According to PET-MAD-S 1.6 (machine-learned potential), Hf3Zr2TiPd6 (space group Cmm2, no. 35) has a lowest optical phonon at the zone centre (negative if imaginary) of 31.52 cm⁻¹.